Calculated properties

P_Si + H near the 4H-SiC/SiO<sub>2</sub> interface (polar faces), 3.2 Å into the 4H-SiC from interface 1, the Si face, (0001), of 4H-SiC against SiO2; HISS (remark: one site in one model; a metastable level in HSE06; the same calculation in HSE06 missed its lab check); ε(+1/0) − E<sub>VBM</sub>, 4H-SiC 1.68 eV